Simulation summary

crystal  system  theory  remark  ground-state q_Bader(Ru) [e]  Bader charge on core-ionised Ru, counting the hole's positive charge [e]
Ru(0001), with a quarter layer of O in hcp hollows (2×2)  surface Ru atom (bonded to 9 Ru, and to O and C of the adsorbate; 1.2 Å below the adsorbate-free surface's top heavy atom; one of 2 alike) beside intact adsorbed RuCpEt(CO)2, coverage 0.99 per nm²  r2SCAN on r2SCAN+rVV10 geometries  at best metastable, as a reacted form is lower  0.19  -0.12